DFT results

When TaNbAsP [No. 44] is calculated with PET-MAD-S 1.6 (machine-learned potential), the cell volume per atom is 17 A^3/atom. We ran DFT (PBEsol) on AuAg2Sb [P-6m2] and found that its cell volume per atom is 19 A^3/atom.